DFT results

compound	system	functional	remark	result
CH3NH* dissociation into CH3* and NH* on the Al/Rh-terminated RhAl(110) surface	-	RPBE//rev-vdW-DF2	-	energy barrier for the surface reaction from the adsorbed initial state 1.83 eV
reaction Ti(N(CH3)2)2(NH3)(Cp)* → Ti(N(CH3)2)2(NH2)(Cp)* + H* on N/Ti-terminated TiN(100)	-	RPBE//rev-vdW-DF2	the barrier may be too low, as DFT didn't follow the whole path	energy barrier for the surface reaction from the adsorbed initial state 1.22 eV
surface reaction SiCl(ads) → Cl(ads) + Si(ads) on Mo(110)	-	rev-vdW-DF2	this method missed its lab check; the saddle is mainly another motion than the bond's breaking	energy barrier for the surface reaction from the adsorbed initial state 0.36 eV
reaction Co(acac)* → Co(CH3C(O)CHC(CH2)O)* + H* on Co(0001)	acac: acetylacetonate	optB88-vdW//rev-vdW-DF2	the same calculation in rev-vdW-DF2 missed its lab check	energy barrier for the surface reaction from the adsorbed initial state 0.45 eV
cyclo[C(C)CCHCHCH]* → CCHCHCHCC* on the Al/Ni-terminated (110) surface of NiAl	-	r²SCAN+rVV10//rev-vdW-DF2	the same calculation in rev-vdW-DF2 missed its lab check	energy barrier for the surface reaction from the adsorbed initial state 0.61 eV
AlH2(N(CH3)2)* → AlH2* + N(CH3)2* on the W(110) surface	-	RPBE//rev-vdW-DF2	-	energy barrier for the surface reaction from the adsorbed initial state 0.44 eV; apparent activation energy relative to the gas-phase reactant -1.82 eV
reaction Ir(C2H4)(acac)* → Ir(acac)* + C2H4* on Ir(211)	acac: acetylacetonate	optB88-vdW//rev-vdW-DF2	the same calculation in rev-vdW-DF2 missed its lab check; DFT didn't follow the whole path	energy barrier for the surface reaction from the adsorbed initial state 0.36 eV
H-transfer step from adsorbed CHCHCHCCCHO to the Ru(10-11) surface, CHCHCHCCCHO* → CHCHCHCCCO* + H*	-	RPBE//rev-vdW-DF2	-	energy barrier for the surface reaction from the adsorbed initial state 0.90 eV
H-transfer step from adsorbed CHCHC to the Rh(211) surface, CHCHC* → CCHC* + H*	-	optB88-vdW//rev-vdW-DF2	the same calculation in rev-vdW-DF2 missed its lab check	energy barrier for the surface reaction from the adsorbed initial state 1.09 eV
the reaction HCO* → CH* + O* on Si-terminated C49-TiSi2(021) (axes a < c < b)	-	r²SCAN+rVV10//rev-vdW-DF2	the same calculation in rev-vdW-DF2 missed its lab check	energy barrier for the surface reaction from the adsorbed initial state 0.36 eV
splitting of adsorbed Ta(NH)Cl into adsorbed Ta(NH) and one chlorine adatom on the nitrogen-terminated (10-11) plane of epsilon-phase TaN	-	rev-vdW-DF2	this method missed its lab check	energy barrier for the surface reaction from the adsorbed initial state 0.62 eV
dissociation of adsorbed MoO2I into MoOI* and O* on Si-terminated Mo3Si(110)	-	RPBE//rev-vdW-DF2	-	energy barrier for the surface reaction from the adsorbed initial state 0.95 eV
dissociation of adsorbed CH2NH into adsorbed CH2N and H on the Ni/Si-terminated NiSi(111) surface	-	rev-vdW-DF2	this method missed its lab check	energy barrier for the surface reaction from the adsorbed initial state 1.49 eV; apparent activation energy relative to the gas-phase reactant -0.95 eV
the reaction (EtCp)* → cyclo[C(CHCH3)CHCHCHCH]* + H* on Ni-terminated δ-Ni2Si(100) (axes b < a < c)	-	rev-vdW-DF2	this method missed its lab check	energy barrier for the surface reaction from the adsorbed initial state 0.55 eV
the reaction Hacac* → acac* + H* on Si-terminated IrSi(011) (axes b < a < c)	Hacac: acetylacetone (enol), acac: acetylacetonate	r²SCAN+rVV10//rev-vdW-DF2	the same calculation in rev-vdW-DF2 missed its lab check	energy barrier for the surface reaction from the adsorbed initial state 0.21 eV; apparent activation energy relative to the gas-phase reactant -1.93 eV
dissociation of adsorbed CH2NCH into CH2NC* and H* on Si-terminated NiSi2(111)	-	optB88-vdW//rev-vdW-DF2	the same calculation in rev-vdW-DF2 missed its lab check; the surface itself rearranges	energy barrier for the surface reaction from the adsorbed initial state 1.29 eV